First-principles data

[RPBE on r2SCAN geometries] niobium subnitride [P-31m], solute Zn atoms, chemical-potential range limited by precipitation of the pure elements or by vacancies forming spontaneously, without other compounds as competing phases (remark: the same calculation in r2SCAN missed its lab check): equilibrium activation energy Q for diffusion via Nb vacancies in the Nb-rich limit, measured from its lowest-energy site = 5.43 eV, N-rich equilibrium activation enthalpy of diffusion via V_Nb, with its most stable site as the zero of energy = 4.21 eV